Simulation summary

| Crystal | Symmetry | Theory | Result |
|---|---|---|---|
| Ba$_{2}$NdMoO$_{6}$ | P$\bar{1}$ | r2SCAN+U | ΔH$_{f}$ -3.0 eV atom⁻¹ |
| lutetium hydroxide | Pm | r2SCAN+D4 | net spin moment 0.0 μB per atom |